Relaxed structures from a DFT study of these cases:
- the reaction Ga* + F* + C2H6(g) → Ga(C2H5)* + HF(g) at a top Ga atom (originally bonded to 3 N and 3 F) on GaN(0001), with three F for every four top Ga atoms
- the reaction Ga* + F* + Zn(C2H5)2(g) → Ga(C2H5)* + ZnF(C2H5)(g) at a top Ga atom (originally bonded to 3 N and 3 F) on GaN(0001), with three F for every four top Ga atoms
- a top Ga atom (originally bonded to 3 N and 3 F) carrying 1 C2H5 (the surface has 1 F fewer) on GaN(0001), with three F for every four top Ga atoms

They can include metastable forms and reference structures, such as a clean host or a free molecule. Learned potentials proposed many of the starting structures, and made any amorphous part.

A slab (C2F11Ga64H17N64), relaxed in r2SCAN+rVV10 with the first 76 atoms held:
158
Lattice="12.7081 0 0 -6.3541 11.0056 0 0 0 30" pbc="T T F"
H 1.577 0.924 6
H 4.777 0.924 6
H 7.931 0.924 6
H 11.131 0.924 6
H 0 3.655 6
H 6.354 3.655 6
H -1.6 6.427 6
H 1.6 6.427 6
H 4.754 6.427 6
H 7.954 6.427 6
H -3.177 9.158 6
H 3.177 9.158 6
N 1.592 0.915 7.02
N 4.763 0.915 7.02
N 7.946 0.915 7.02
N 11.117 0.915 7.02
N 0 3.672 7.02
N 3.177 3.668 6.953
N 6.354 3.672 7.02
N 9.531 3.668 6.953
N -1.585 6.418 7.02
N 1.586 6.418 7.02
N 4.769 6.418 7.02
N 7.94 6.418 7.02
N -3.177 9.175 7.02
N 0 9.171 6.953
N 3.177 9.175 7.02
N 6.354 9.171 6.953
Ga 0 1.834 7.64
Ga 6.354 1.834 7.64
Ga 3.177 1.913 7.603
Ga 9.531 1.913 7.603
Ga -1.657 4.546 7.603
Ga 1.657 4.546 7.603
Ga 4.697 4.546 7.603
Ga 8.011 4.546 7.603
Ga -3.177 7.337 7.64
Ga 3.177 7.337 7.64
Ga 0 7.416 7.603
Ga 6.354 7.416 7.603
Ga -4.834 10.049 7.603
Ga -1.52 10.049 7.603
Ga 1.52 10.049 7.603
Ga 4.834 10.049 7.603
N 0 1.834 9.559
N 3.177 1.834 9.559
N 6.354 1.834 9.559
N 9.531 1.834 9.559
N -1.589 4.586 9.559
N 1.589 4.586 9.559
N 4.766 4.586 9.559
N 7.943 4.586 9.559
N -3.177 7.337 9.559
N 0 7.337 9.559
N 3.177 7.337 9.559
N 6.354 7.337 9.559
N -4.766 10.088 9.559
N -1.589 10.088 9.559
N 1.589 10.088 9.559
N 4.766 10.088 9.559
Ga 1.589 0.917 10.197
Ga 4.766 0.917 10.197
Ga 7.943 0.917 10.197
Ga 11.12 0.917 10.197
Ga 0 3.668 10.197
Ga 3.177 3.668 10.197
Ga 6.354 3.668 10.197
Ga 9.531 3.668 10.197
Ga -1.589 6.42 10.197
Ga 1.588 6.42 10.197
Ga 4.765 6.42 10.197
Ga 7.943 6.42 10.197
Ga -3.177 9.171 10.197
Ga 0 9.171 10.197
Ga 3.177 9.171 10.197
Ga 6.354 9.171 10.197
N 1.571 0.944 12.098
N 4.772 0.922 12.116
N 7.971 0.893 12.132
N 9.503 3.642 12.148
N -0.01 3.69 12.117
N 3.156 3.678 12.133
N -1.603 6.449 12.118
N 1.585 6.439 12.148
N 6.345 9.143 12.142
N -3.18 9.196 12.127
N 11.153 0.896 12.157
N 6.35 3.669 12.161
N 4.771 6.407 12.154
N 7.973 6.395 12.178
N -0.007 9.185 12.151
N 3.188 9.163 12.151
Ga 3.165 1.825 12.735
Ga 6.378 1.806 12.737
Ga -1.615 4.604 12.715
Ga -4.786 10.123 12.728
Ga 9.563 1.8 12.796
Ga 0.018 1.871 12.799
Ga 1.568 4.597 12.778
Ga 4.737 4.568 12.794
Ga 3.189 7.339 12.806
Ga 6.378 7.311 12.801
Ga -3.163 7.382 12.81
Ga -0.023 7.352 12.778
Ga -1.598 10.109 12.8
Ga 1.6 10.066 12.819
Ga 4.773 10.062 12.842
Ga 7.939 4.559 12.857
N 3.16 1.808 14.63
N 6.409 1.756 14.646
N -1.673 4.633 14.594
N -4.83 10.192 14.612
N 0.053 1.968 14.72
N 1.546 4.622 14.743
N -0.046 7.357 14.735
N 9.612 1.749 14.753
N 4.688 4.525 14.768
N 3.192 7.302 14.754
N 6.41 7.263 14.761
N -3.123 7.478 14.752
N 1.603 10.037 14.766
N 4.794 10.026 14.831
N -1.61 10.152 14.763
N 7.908 4.502 14.927
Ga 1.545 6.448 15.234
Ga 7.989 0.87 15.33
Ga 4.735 1.003 15.317
Ga 6.235 3.529 15.313
Ga 3.055 3.566 15.331
Ga 4.791 6.373 15.345
Ga 6.471 9.135 15.323
Ga -0.041 9.198 15.35
Ga 11.303 0.906 15.364
Ga 9.631 3.591 15.359
Ga -0.121 3.787 15.417
Ga -1.624 6.367 15.402
Ga 8.091 6.441 15.427
Ga -3.291 9.354 15.375
Ga 1.582 0.964 15.483
Ga 3.183 9.128 15.564
F 5.026 2.516 16.647
F -3.395 10.97 16.649
F -0.061 0.341 16.711
F 1.963 2.816 16.725
F -1.726 3.043 16.674
F -0.282 5.411 16.651
F -3.216 5.843 16.712
F -4.899 8.517 16.654
F 7.958 1.148 17.085
F 5.026 6.231 17.109
F -0.339 9.05 17.102
H 1.252 7.396 17.175
H 2.863 6.602 17.523
C 2.931 8.791 17.493
C 2.213 7.459 17.726
H 2.343 9.612 17.91
H 3.891 8.775 18.014
H 1.87 7.335 18.757

A slab (C2F11Ga64H17N64), relaxed in r2SCAN+rVV10 with the first 76 atoms held:
158
Lattice="12.7081 0 0 -6.3541 11.0056 0 0 0 30" pbc="T T F"
H 1.577 0.924 6
H 4.777 0.924 6
H 7.931 0.924 6
H 11.131 0.924 6
H 0 3.655 6
H 6.354 3.655 6
H -1.6 6.427 6
H 1.6 6.427 6
H 4.754 6.427 6
H 7.954 6.427 6
H -3.177 9.158 6
H 3.177 9.158 6
N 1.592 0.915 7.02
N 4.763 0.915 7.02
N 7.946 0.915 7.02
N 11.117 0.915 7.02
N 0 3.672 7.02
N 3.177 3.668 6.953
N 6.354 3.672 7.02
N 9.531 3.668 6.953
N -1.585 6.418 7.02
N 1.586 6.418 7.02
N 4.769 6.418 7.02
N 7.94 6.418 7.02
N -3.177 9.175 7.02
N 0 9.171 6.953
N 3.177 9.175 7.02
N 6.354 9.171 6.953
Ga 0 1.834 7.64
Ga 6.354 1.834 7.64
Ga 3.177 1.913 7.603
Ga 9.531 1.913 7.603
Ga -1.657 4.546 7.603
Ga 1.657 4.546 7.603
Ga 4.697 4.546 7.603
Ga 8.011 4.546 7.603
Ga -3.177 7.337 7.64
Ga 3.177 7.337 7.64
Ga 0 7.416 7.603
Ga 6.354 7.416 7.603
Ga -4.834 10.049 7.603
Ga -1.52 10.049 7.603
Ga 1.52 10.049 7.603
Ga 4.834 10.049 7.603
N 0 1.834 9.559
N 3.177 1.834 9.559
N 6.354 1.834 9.559
N 9.531 1.834 9.559
N -1.589 4.586 9.559
N 1.589 4.586 9.559
N 4.766 4.586 9.559
N 7.943 4.586 9.559
N -3.177 7.337 9.559
N 0 7.337 9.559
N 3.177 7.337 9.559
N 6.354 7.337 9.559
N -4.766 10.088 9.559
N -1.589 10.088 9.559
N 1.589 10.088 9.559
N 4.766 10.088 9.559
Ga 1.589 0.917 10.197
Ga 4.766 0.917 10.197
Ga 7.943 0.917 10.197
Ga 11.12 0.917 10.197
Ga 0 3.668 10.197
Ga 3.177 3.668 10.197
Ga 6.354 3.668 10.197
Ga 9.531 3.668 10.197
Ga -1.589 6.42 10.197
Ga 1.588 6.42 10.197
Ga 4.765 6.42 10.197
Ga 7.943 6.42 10.197
Ga -3.177 9.171 10.197
Ga 0 9.171 10.197
Ga 3.177 9.171 10.197
Ga 6.354 9.171 10.197
N 1.556 0.924 12.133
N 4.761 0.927 12.107
N 7.963 0.898 12.105
N 11.148 0.903 12.144
N 3.161 3.683 12.147
N 6.356 3.671 12.145
N 9.511 3.687 12.108
N 1.591 6.417 12.142
N -1.589 6.457 12.135
N 6.331 9.144 12.132
N -3.173 9.175 12.147
N 0.012 9.204 12.15
N 3.166 9.156 12.142
N -0.005 3.645 12.155
N 4.779 6.391 12.16
N 7.971 6.423 12.178
Ga 3.161 1.834 12.727
Ga 6.378 1.816 12.72
Ga 9.545 1.843 12.698
Ga -1.604 4.6 12.713
Ga -4.797 10.083 12.729
Ga 1.565 4.585 12.811
Ga 4.761 4.551 12.841
Ga 7.938 4.579 12.832
Ga 3.196 7.33 12.805
Ga 6.363 7.32 12.817
Ga -3.163 7.36 12.844
Ga 0.014 7.369 12.753
Ga -1.583 10.117 12.772
Ga 1.615 10.1 12.843
Ga 4.744 10.066 12.811
Ga -0.009 1.826 12.874
N 6.407 1.735 14.602
N 3.15 1.813 14.628
N 9.576 1.873 14.577
N -1.652 4.645 14.598
N -4.831 10.074 14.636
N 3.208 7.291 14.731
N 0.034 7.413 14.7
N 4.727 10.05 14.741
N -1.586 10.165 14.729
N 4.757 4.473 14.829
N 1.517 4.595 14.787
N 7.933 4.556 14.814
N 6.381 7.302 14.778
N 1.626 10.132 14.815
N -0.003 1.816 14.941
N -3.115 7.418 14.879
Ga 4.763 1.02 15.284
Ga 8.061 1.002 15.346
Ga 9.576 3.625 15.318
Ga -1.492 6.411 15.302
Ga 1.59 6.444 15.261
Ga 0.005 9.25 15.337
Ga 6.322 9.161 15.339
Ga -3.204 9.339 15.303
Ga 1.663 0.868 15.365
Ga 11.022 0.88 15.371
Ga 6.377 3.468 15.414
Ga 3.094 3.577 15.398
Ga 4.788 6.351 15.371
Ga 7.972 6.407 15.439
Ga -0.156 3.743 15.475
Ga 3.183 9.149 15.604
F 7.8 2.504 16.636
F -3.471 10.882 16.641
F 4.99 2.319 16.678
F -1.779 3.162 16.673
F -0.427 5.554 16.684
F 9.807 0.492 16.751
F 2.128 2.995 16.857
F 4.862 6.189 17.136
F -0.319 9.157 17.088
F 6.444 9.494 17.076
F 8.297 6.243 17.168
H 1.094 7.395 17.18
H 2.675 6.433 17.292
C 2.905 8.609 17.481
C 2.103 7.317 17.623
H 3.876 8.5 17.966
H 2.378 9.423 17.98
H 1.857 7.064 18.66

A slab (C2F11Ga64H17N64), relaxed in r2SCAN+rVV10 with the first 76 atoms held:
158
Lattice="12.7081 0 0 -6.3541 11.0056 0 0 0 30" pbc="T T F"
H 1.577 0.924 6
H 4.777 0.924 6
H 7.931 0.924 6
H 11.131 0.924 6
H 0 3.655 6
H 6.354 3.655 6
H -1.6 6.427 6
H 1.6 6.427 6
H 4.754 6.427 6
H 7.954 6.427 6
H -3.177 9.158 6
H 3.177 9.158 6
N 1.592 0.915 7.02
N 4.763 0.915 7.02
N 7.946 0.915 7.02
N 11.117 0.915 7.02
N 0 3.672 7.02
N 3.177 3.668 6.953
N 6.354 3.672 7.02
N 9.531 3.668 6.953
N -1.585 6.418 7.02
N 1.586 6.418 7.02
N 4.769 6.418 7.02
N 7.94 6.418 7.02
N -3.177 9.175 7.02
N 0 9.171 6.953
N 3.177 9.175 7.02
N 6.354 9.171 6.953
Ga 0 1.834 7.64
Ga 6.354 1.834 7.64
Ga 3.177 1.913 7.603
Ga 9.531 1.913 7.603
Ga -1.657 4.546 7.603
Ga 1.657 4.546 7.603
Ga 4.697 4.546 7.603
Ga 8.011 4.546 7.603
Ga -3.177 7.337 7.64
Ga 3.177 7.337 7.64
Ga 0 7.416 7.603
Ga 6.354 7.416 7.603
Ga -4.834 10.049 7.603
Ga -1.52 10.049 7.603
Ga 1.52 10.049 7.603
Ga 4.834 10.049 7.603
N 0 1.834 9.559
N 3.177 1.834 9.559
N 6.354 1.834 9.559
N 9.531 1.834 9.559
N -1.589 4.586 9.559
N 1.589 4.586 9.559
N 4.766 4.586 9.559
N 7.943 4.586 9.559
N -3.177 7.337 9.559
N 0 7.337 9.559
N 3.177 7.337 9.559
N 6.354 7.337 9.559
N -4.766 10.088 9.559
N -1.589 10.088 9.559
N 1.589 10.088 9.559
N 4.766 10.088 9.559
Ga 1.589 0.917 10.197
Ga 4.766 0.917 10.197
Ga 7.943 0.917 10.197
Ga 11.12 0.917 10.197
Ga 0 3.668 10.197
Ga 3.177 3.668 10.197
Ga 6.354 3.668 10.197
Ga 9.531 3.668 10.197
Ga -1.589 6.42 10.197
Ga 1.588 6.42 10.197
Ga 4.765 6.42 10.197
Ga 7.943 6.42 10.197
Ga -3.177 9.171 10.197
Ga 0 9.171 10.197
Ga 3.177 9.171 10.197
Ga 6.354 9.171 10.197
N 1.599 0.919 12.121
N 4.762 0.9 12.104
N 7.97 0.917 12.133
N 11.153 0.908 12.148
N 6.319 3.644 12.127
N 3.158 3.681 12.116
N 7.927 6.387 12.126
N 1.588 6.468 12.134
N 6.354 9.148 12.145
N -3.186 9.153 12.11
N -0.022 3.671 12.166
N 9.539 3.691 12.17
N -1.572 6.409 12.164
N 4.756 6.419 12.152
N 0.005 9.206 12.159
N 3.191 9.183 12.158
Ga 3.201 1.84 12.736
Ga 6.347 1.795 12.745
Ga 1.58 4.628 12.727
Ga -3.193 7.321 12.74
Ga -4.762 10.083 12.749
Ga 0.033 1.827 12.798
Ga 9.563 1.842 12.766
Ga 4.738 4.579 12.782
Ga 7.898 4.551 12.783
Ga 6.359 7.311 12.795
Ga -0.002 7.382 12.808
Ga 3.184 7.361 12.83
Ga -1.626 10.089 12.792
Ga 1.614 10.099 12.836
Ga 4.786 10.076 12.832
Ga -1.591 4.594 12.878
N 6.341 1.731 14.645
N 3.244 1.867 14.636
N 1.58 4.688 14.638
N -3.229 7.287 14.629
N 9.617 1.858 14.69
N 7.791 4.499 14.721
N 4.688 4.559 14.74
N -4.753 10.102 14.667
N -1.715 10.084 14.71
N 0.103 1.818 14.766
N 6.374 7.27 14.768
N -0.005 7.449 14.771
N 3.197 7.374 14.777
N 1.64 10.133 14.821
N 4.852 10.071 14.794
N -1.573 4.596 15.004
Ga 1.76 0.895 15.302
Ga 11.185 0.927 15.337
Ga 7.976 1.022 15.292
Ga 6.198 3.506 15.323
Ga 3.076 3.637 15.291
Ga 0.139 3.65 15.333
Ga 1.578 6.494 15.339
Ga 6.472 9.104 15.32
Ga 7.989 6.333 15.352
Ga 4.751 6.386 15.362
Ga -1.628 6.569 15.399
Ga -3.237 9.079 15.423
Ga -0.076 9.346 15.358
Ga 4.751 0.893 15.499
Ga 9.383 3.67 15.457
Ga 3.23 9.195 15.575
F 1.675 3.115 16.643
F 2.996 0.296 16.691
F 8.135 2.542 16.661
F 5.031 2.617 16.671
F 9.045 5.506 16.734
F -1.844 8.015 16.699
F -4.729 8.494 16.656
F -0.264 10.775 16.72
F 11.16 1.271 17.089
F 4.98 6.134 17.109
F 1.339 6.291 17.089
H 5.518 8.296 17.415
C 3.519 9.196 17.522
H 5.51 10.108 17.549
C 5.015 9.175 17.845
H 3.03 8.317 17.947
H 3.056 10.077 17.975
H 5.21 9.079 18.917

A slab (C2F11Ga64H17N64), relaxed in r2SCAN+rVV10 with the first 76 atoms held:
158
Lattice="12.7081 0 0 -6.3541 11.0056 0 0 0 30" pbc="T T F"
H 1.577 0.924 6
H 4.777 0.924 6
H 7.931 0.924 6
H 11.131 0.924 6
H 0 3.655 6
H 6.354 3.655 6
H -1.6 6.427 6
H 1.6 6.427 6
H 4.754 6.427 6
H 7.954 6.427 6
H -3.177 9.158 6
H 3.177 9.158 6
N 1.592 0.915 7.02
N 4.763 0.915 7.02
N 7.946 0.915 7.02
N 11.117 0.915 7.02
N 0 3.672 7.02
N 3.177 3.668 6.953
N 6.354 3.672 7.02
N 9.531 3.668 6.953
N -1.585 6.418 7.02
N 1.586 6.418 7.02
N 4.769 6.418 7.02
N 7.94 6.418 7.02
N -3.177 9.175 7.02
N 0 9.171 6.953
N 3.177 9.175 7.02
N 6.354 9.171 6.953
Ga 0 1.834 7.64
Ga 6.354 1.834 7.64
Ga 3.177 1.913 7.603
Ga 9.531 1.913 7.603
Ga -1.657 4.546 7.603
Ga 1.657 4.546 7.603
Ga 4.697 4.546 7.603
Ga 8.011 4.546 7.603
Ga -3.177 7.337 7.64
Ga 3.177 7.337 7.64
Ga 0 7.416 7.603
Ga 6.354 7.416 7.603
Ga -4.834 10.049 7.603
Ga -1.52 10.049 7.603
Ga 1.52 10.049 7.603
Ga 4.834 10.049 7.603
N 0 1.834 9.559
N 3.177 1.834 9.559
N 6.354 1.834 9.559
N 9.531 1.834 9.559
N -1.589 4.586 9.559
N 1.589 4.586 9.559
N 4.766 4.586 9.559
N 7.943 4.586 9.559
N -3.177 7.337 9.559
N 0 7.337 9.559
N 3.177 7.337 9.559
N 6.354 7.337 9.559
N -4.766 10.088 9.559
N -1.589 10.088 9.559
N 1.589 10.088 9.559
N 4.766 10.088 9.559
Ga 1.589 0.917 10.197
Ga 4.766 0.917 10.197
Ga 7.943 0.917 10.197
Ga 11.12 0.917 10.197
Ga 0 3.668 10.197
Ga 3.177 3.668 10.197
Ga 6.354 3.668 10.197
Ga 9.531 3.668 10.197
Ga -1.589 6.42 10.197
Ga 1.588 6.42 10.197
Ga 4.765 6.42 10.197
Ga 7.943 6.42 10.197
Ga -3.177 9.171 10.197
Ga 0 9.171 10.197
Ga 3.177 9.171 10.197
Ga 6.354 9.171 10.197
N 1.568 0.919 12.137
N 4.769 0.931 12.105
N 7.961 0.892 12.128
N -0.001 3.658 12.147
N 3.166 3.675 12.118
N 6.349 3.677 12.136
N 9.506 3.656 12.148
N -1.602 6.421 12.148
N 1.598 6.436 12.123
N 4.774 6.416 12.138
N -0.007 9.18 12.135
N 3.179 9.176 12.131
N 6.339 9.158 12.138
N 11.138 0.925 12.166
N 7.968 6.422 12.179
N -3.171 9.164 12.154
Ga 3.171 1.836 12.726
Ga 6.377 1.824 12.721
Ga 1.587 4.599 12.747
Ga -0.001 7.344 12.74
Ga 9.532 1.819 12.814
Ga -1.606 4.57 12.764
Ga 4.744 4.582 12.774
Ga 7.93 4.582 12.829
Ga 6.362 7.331 12.813
Ga 3.197 7.355 12.778
Ga -4.783 10.079 12.758
Ga -1.587 10.119 12.764
Ga 1.594 10.064 12.814
Ga 4.756 10.085 12.823
Ga 0.006 1.84 12.86
Ga -3.162 7.347 12.866
N 3.178 1.84 14.628
N 6.403 1.804 14.621
N -1.625 4.55 14.681
N 1.607 4.643 14.681
N 4.705 4.557 14.726
N 0.021 7.348 14.679
N 3.208 7.346 14.701
N -4.792 10.071 14.677
N -1.577 10.197 14.705
N 9.524 1.8 14.763
N 7.878 4.558 14.816
N 6.362 7.314 14.759
N 1.572 10.026 14.758
N 4.747 10.081 14.755
N 0.051 1.87 14.889
N -3.108 7.38 14.903
Ga 1.614 6.463 15.206
Ga 7.936 0.863 15.346
Ga 4.773 1.041 15.315
Ga 6.249 3.582 15.264
Ga -0.063 9.179 15.328
Ga 1.691 0.883 15.351
Ga 11.125 0.901 15.43
Ga 3.121 3.609 15.37
Ga 9.51 3.636 15.386
Ga 0.04 3.782 15.398
Ga -1.48 6.358 15.361
Ga 4.765 6.4 15.352
Ga 6.337 9.164 15.365
Ga -3.148 9.316 15.365
Ga 7.944 6.421 15.461
Ga 3.185 9.158 15.547
F 4.961 2.565 16.605
F -3.372 10.974 16.63
F -0.236 5.393 16.651
F 1.982 3.09 16.759
F -0.98 8.683 16.842
F 7.399 0.707 17.033
F 9.742 3.747 17.123
F 4.57 6.101 17.087
H 2.271 6.71 17.138
F 6.577 9.258 17.106
F 11.066 0.841 17.182
F 8.005 6.391 17.209
H 0.958 7.9 17.543
C 2.984 8.782 17.465
C 2.005 7.64 17.713
H 3.966 8.548 17.878
H 2.627 9.688 17.96
H 2.058 7.243 18.731
